Calculated properties

| formula | symmetry | case | theory | remark | result |
|---|---|---|---|---|---|
| FeRh₂In | Fm3̄m | (110) facet, 8.7 Å film | r²SCAN | - | E_vac − EF 4.55 eV |
| Nb₁₃Pd₃ | Amm2 | Mo(Nb) (site 5 of 7), 1 in 26 | HSE06 | - | energy of substitution 0.23 eV |
| PtPd₉Bi₂ | P4/mmm | Biᵢ⁰, 24-atom cell | HSE06 | - | electronic DOS in a window of about ±0.4 eV centered on the Fermi energy 0.474 states/eV per atom |
| ordered Rb₀.₅K₀.₅SrI₃ | R3 | Se(I) (site 1 of 2), 1 in 18 | HSE06 | - | calculated max. energy gap near EF 2.868 eV; calculated ε(lowest unoccupied) − ε(highest occupied) 1.669 eV; cell spin magnetic moment 1 μB; maximum local spin moment 0.770 μB |
| Mg₂SiO₄ | P3̄m1 | Mn(Si), 1 in 6 | PBEsol+U | - | calculated ε(lowest unoccupied) − ε(highest occupied) 1.434 eV |
| TiNb₃CN₃ | Pm3̄m | Nb(Ti)⁰, 32-atom cell | HSE06 | - | electronic DOS in a window of about ±0.4 eV centered on the Fermi energy 0.372 states/eV per atom |
| FePd₂Ni₅ | Pbam | Va(Fe)⁰, 32-atom cell | r²SCAN | doubtful | cell spin magnetic moment 27.47 μB |
| MnNi2Zn | Fm-3m | neutral Zn vacancy, 32-atom cell | r²SCAN+rVV10 | - | electronic DOS in a window of about ±0.4 eV centered on the Fermi energy 0.315 states/eV per atom; spin polarization ratio near the Fermi energy 10.47 %; cell spin magnetic moment 38.68 μB; maximum local spin moment 3.747 μB |
| CoNi₂ | - | thin film exposing the (0001) face, about 12 Å thick ({111} on the underlying cubic axes) | MVS | - | magnetization M 1.15 μB per atom |
| CaPtSiGe2 | I4mm | Cd substituting for Ca, 1 in 5 | r²SCAN+SOC | - | energy of substitution 3.35 eV |
| Ge₂Bi₂Te₅ | R3m | Mg(Bi) (site 1 of 2), 12.5% Mg | LDA | - | calculated max. energy gap near EF 0.260 eV; calculated ε(lowest unoccupied) − ε(highest occupied) 0.000 eV |
| Pt2PdGe4 | R-3m | (11-20) surface, 6.0 Å film | AM05 | - | electronic DOS in a window of about ±0.2 eV centered on the Fermi energy 0.467 states/eV per atom |
| ordered Ba₀.₇₅Sr₀.₂₅Au | Im3̄m | Nᵢ⁰, 32-atom cell | r²SCAN | - | maximum host-atom displacement 0.304 Å |
| HBiSe₂O₆ | Cmc2₁ | - | rVV10 | - | CBM effective mass 0.86 m0 |
| PtGaSi | P4/nmm | - | r²SCAN | - | lattice parameter a 4.126 Å; c-axis length 5.862 Å; crystallographic density Dx 9.746 g cm⁻³; ⟨dNN⟩ 2.504 Å; shortest interatomic distance d_min 2.445 Å |
| DyRh₂Si₂ | I4/mmm | - | PBEsol | doubtful | electronic DOS in a window of about ±0.2 eV centered on the Fermi energy 1.357 states/eV per atom; spin polarization ratio near the Fermi energy -67.91 % |
| Fe₃Ga | Cmcm | - | PBEsol | - | magnetization M 1.60 μB per atom |
| CsCrP₂S₇ | C2 | Cl(S) (site 1 of 4), 1 in 28 | r²SCAN+rVV10 | - | cell spin magnetic moment 11 μB; maximum local spin moment 2.843 μB |
| La₂IrRh₃Ga₄ | P4̄m2 | Nᵢ⁰, 30-atom cell, from the pure elements | r²SCAN+SOC | doubtful: it includes the strain energy of another functional's geometry | formation energy E_f 0.13 eV |
| Zr₂TiSi₂ | P4/mbm | - | r²SCAN | - | volume per atom 17.7 A^3/atom |
| SrZn2Sn2 | P21/m | (010) surface, 6.8 Å film | v2-sregTM | - | calculated bandgap energy 0.00 eV |
| Hf₂Ni₃CuAl₂ | P3m1 | (112̄0) facet, 6.1 Å film | HSE06 | - | calculated bandgap energy 0.00 eV |
| ScNi₅ | P6/mmm | Al(Ni) (6-fold site), 6.67% Al | r²SCAN | doubtful | cell spin magnetic moment 3.46 μB |
| tetragonal SrTiO₃ | - | Mo(Sr), 1 in 8 | r²SCAN | doubtful: the moment doesn't fit the electron count, so bands are partly filled on this k-mesh | cell spin magnetic moment 3.876 μB; maximum local spin moment 2.043 μB |